First-principles data

ordered Ba0.8Ca0.2Te, (11-20)-oriented film, roughly 10 Å in thickness, corresponding to a {110} face of the cubic parent / HISS / computed smallest direct gap: 2.620 eV